Simulation summary

| Crystal | Space group | System | Theory | Remark | Result | measured |
|---|---|---|---|---|---|---|
| S1 Se2 Y2 | P-6m2, hexagonal | - | MACE-MPA-0 (machine-learned potential) | - | volume per atom 30.4 Å³ per atom | - |
| Ru1 Se1 Te1 | Pmn21, orthorhombic | - | GGA-PBEsol | - | unit-cell parameter a 3.893 Å; unit-cell edge length b 6.163 Å; unit-cell parameter c 5.057 Å; calculated density 8.421 g/cm^3; ⟨dNN⟩ 2.500 Å; minimum distance between any two atoms 2.463 Å | - |
| Ca1 O6 Zn5 | P3m1, trigonal | neutral vacancy on the Zn sublattice (V_Zn) (site 3 of 5), 36-atom supercell | PBEsol+D3(BJ) | doubtful: the moment doesn't fit the electron count, so bands are partly filled on this k-mesh | total spin moment ms of the cell 1.78 μB; maximum local spin moment 0.390 μB | - |
| Tl4V2O7 (thallium pyrovanadate) | P-3m1, trigonal | (10-10) surface plane, 10.5-Å-thick slab | r²SCAN | - | specific surface energy 0.26 J m-2 | - |
| Hg2 S1 Se1 | P-4m2, tetragonal | neutral vacancy on the Hg sublattice (V_Hg), relative to the pure elements, supercell of 32 atoms | DFT-LDA | - | E_form 1.85 eV | - |
| Mo1 S1 Te1 | P-3m1, trigonal | free-standing 2D crystal, layer count 1 | PBE+D3(BJ) | doubtful | conduction band minimum below the vacuum level 3.27 eV | - |
| MnCoTe | F-43m | Ni substituting for Co, 1 in 8 | GGA-PBEsol | - | average DOS within approximately ±0.4 eV of the Fermi level 0.388 states/eV per atom; spin polarization near EF 92.54 %; total spin moment ms of the cell 33 μB; maximum local spin moment 3.523 μB | - |
| BiSb3 | Fm-3m | - | GGA-PBEsol | - | compression modulus 67 GPa | - |
| Bi1 Sb1 Se2 Te1 | R3m, rhombohedral | free-standing 2D crystal, 3 ML | HSE06@PBE | - | E_vac − E_VBM 5.45 eV | - |
| Al2SbAs | P-4m2 | Te substituting for As, 1 in 8 | GGA-PBE | - | substitution energy 0.97 eV | - |
| Ni2 S1 Se1 | P-6m2, hexagonal | - | GGA-PBEsol | - | unit-cell parameter a 3.524 Å; unit-cell parameter c 5.118 Å; calculated density 6.890 g/cm^3; ⟨dNN⟩ 2.391 Å; minimum distance between any two atoms 2.377 Å | - |
| Al4 As1 Sb3 | P-43m, cubic | - | r²SCAN+D3(BJ) | - | average electron effective mass 0.18 m_0 | - |
| stishovite (silica) | - | (110) surface plane, 15.0-Å-thick slab | PBE+D3(BJ) | - | conduction band minimum below the vacuum level 4.06 eV | SiO2 (amorphous): electron affinity 0.9 eV (300 K, approximate) |
| MoP | P-6m2 | (11-20) surface, 9.7 Å film | MACE-MPA-0 (machine-learned potential) | - | specific surface energy 2.25 J m-2 | - |
| Al2 C1 Hf4 N1 | P-3m1, trigonal | - | GGA-PBE | doubtful: it includes the strain energy of another functional's geometry | E_f -0.96 eV per atom | - |
| Co1 Li1 Mn1 O4 | Imma, orthorhombic | vanadium incorporated on the Mn sublattice, site fraction 1/4 | GGA-PBE | - | unit-cell parameter a 5.779 Å; unit-cell edge length b 5.777 Å; unit-cell parameter c 7.970 Å; average nearest-neighbor distance at the 6-coordinate dopant site 1.942 Å; ΔV/V (per-atom volumes) 0.323 % | - |